Calculated properties

chlorine on the Ge(111) surface strained by +0.5%
functional: VASP (PBE)
remark: counted from the hydrogen-terminated face
surface stress change: -0.691 N/m